DFT results

amorphous InGaZnO$_{4}$ with a low mass density of 5.24 g cm⁻³, In atom (neighbours O at 2.15, 2.21, 2.25, 2.30 and 2.48 Å; H at 1.76 Å; nearest metal Zn at 2.91 Å; 1.76 Å from the defect) at an O vacancy holding two H (charge 0; as two H on metals; the missing O was bonded to 2 Ga and 1 Zn; nearest metals Ga at 1.7 Å, Ga at 1.9 Å, Zn at 3.4 Å, In at 3.9 Å and Ga at 4.1 Å) by HSE06 on r2SCAN geometries (remark: such values missed their lab check, which had only other elements; a learned potential made the glass; the sign means little, as η is near 1) => ¹¹⁵In quadrupole coupling C_Q (eQV_zz/h) -315 MHz, asymmetry parameter η of the electric field gradient tensor 0.96